DFT results

decomposition of surface-bound CHCHO to surface-bound C2H2 and oxygen adatom on Co(0001) by r²SCAN+rVV10//rev-vdW-DF2 (remark: the same calculation in rev-vdW-DF2 missed its lab check) → E_TS − E_IS, with the adsorbed reactant as initial state 0.82 eV
gaseous TiCl3(OSiH3)⁻, doublet, anion of: trichloro(siloxo)titanium by ωB97X-D3(BJ) → ZPVE 0.900 eV
aqueous ligand substitution [Ru(OH)4(H2O)2] + HF → [RuF(OH)3(H2O)2] + H2O by ωB97M-V/SMD//B3LYP-D4 with 12 explicit outer waters (remark: not checked against measurements, and ωB97M-V/SMD's mean absolute error on binding constants is 1.8 log units) → common logarithm of the reaction equilibrium constant at 25 °C 2.5, standard Gibbs free energy of reaction at 25 °C -14.2 kJ/mol
O2 adsorbed on amorphous Si3N4 (NH2: 4.3 nm⁻², NH: 4.3 nm⁻²), 0.86 intact molecules per nm² by r²SCAN+rVV10 (remark: one small patch, and a learned potential made the glass; the surface is metastable, as it has a lower form; at best metastable, as a reacted form is lower in r2SCAN+rVV10) → min. nonbonded d(O···H), O in adsorbate, H in surface 2.37 Å, maximum change in O–O bond length upon adsorption 0.001 Å
gas-phase dissociation SiPh(OMe)2⁺ → SiPh(OMe)⁺ + OCH3 by ωB97M-V//ωB97X-D3(BJ) (remark: not checked against measurements) → ΔE of dissociation at 0 K 5.23 eV
free-standing (112) slab of tetragonal (P42/nmc) HfO2 with 8 cation layers, ε_∥ = +3% (biaxial), both faces clean, (hkl) in the 3.6 × 3.6 × 5.2 Å setting by HSE06 on r²SCAN+rVV10 geometries (remark: not checked against measurements) → relative energy of the identically strained bulk counterpart (unstrained monoclinic P21/c bulk taken as zero) 195.5 meV per cation
SiO2 on (110) silicon, Si atom (bonded to 3 O at 1.62 to 1.64 Å and 1 Si at 2.41 Å; 1.2 Å from the defect's centre; 4.0 Å into the amorphous SiO2 from the interface) at an O vacancy (charge 0; 3.4 Å into the amorphous SiO2 from the interface) in a stack by r²SCAN ΔSCF on HSE06 geometries (remark: atoms' shifts narrowly missed their lab check; one small model of the interface; the frozen core made Si's shifts 12% too large in test molecules) → Si 2p chemical shift relative to the same atom in the absence of the defect -0.69 eV
amorphous In-Ga-Zn-O (In:Ga:Zn = 2:1:1), Ga atom (bonded to 5 O; 3.26 Å from the defect) at interstitial H (charge -1; as a hydroxyl; nearest metals In at 2.5 Å, In at 2.7 Å, Zn at 2.8 Å, Zn at 2.8 Å and In at 2.9 Å) by r²SCAN (remark: not checked against measurements; a learned potential made the glass; the structure isn't a minimum in HSE06; metals trap two of the electrons, and in HSE06 such forms are almost never as stable as charge +1; includes a lasting rearrangement of the glass; without the cell's charged background, about 0.2 eV higher per unit of positive charge; with the core hole its sign may differ) → initial-state contribution to the Ga 1s binding energy shift from the average over Ga atoms in the defect-free film -0.04 eV, initial-state contribution to the Ga 1s binding energy shift, referenced to the same atom with no defect present 0.41 eV
isolated AlN(100) slab of 4 cation planes built from the B1 (Fm-3m) phase, uncovered surfaces by r²SCAN+rVV10 (remark: not checked against measurements) → surface energy per unit area (mean of both faces) 1.8 J/m^2, energy relative to bulk wurtzite (P63mc) 747.0 meV per cation, energy of the crystal that it was cut from relative to the bulk wurtzite (P63mc) phase 289.1 meV per cation, size of the vacuum-level shift from one face to the other 0.00 eV
Al(CH3)I2(ads) → AlI2(ads) + CH3(ads) on γ-TiAl(110) with Al termination by harmonic transition-state theory on rev-vdW-DF2 (remark: this method missed its lab check on barriers) → lg(k_fwd/s⁻¹) at 200 °C 9.3, lg(k_fwd/s⁻¹) at 300 °C 9.8, lg(k_fwd/s⁻¹) at 400 °C 10.1, lg(k_rev/s⁻¹) at 300 °C, site-normalised, unit coverages 10.8, base-10 logarithm of the reactive sticking coefficient at 300 °C 0.0
hydroxylated monoclinic ZrO2(-111), with 4.5 bridging OH per nm², reaction O-H* + Hf(NMe2)4 → O-Hf(NMe2)3* + HNMe2 (Hf(NMe2)4 = tetrakis(dimethylamido)hafnium) at a full inhibitor layer of acetic acid (bound by AcOH + OH* → C2H3O2* + H2O; 4.5 per nm²), less one molecule per cell,, 1.33 nm² cell by optB88-vdW//r²SCAN+rVV10 (remark: not checked against measurements) → adsorbed-product state energy with respect to the isolated reactants -1.61 eV, reaction energy between isolated reactants and isolated products -1.98 eV
decomposition of adsorbed Si(CH3)3(OC(CH3)(CHC(CH3)(O))) to adsorbed acetylacetonate and adsorbed Si(CH3)3 on Ir(111), acac: acetylacetonate by RPBE//rev-vdW-DF2 (remark: not checked against measurements) → reaction energy relative to isolated adsorbed species, without coadsorbate interactions -0.09 eV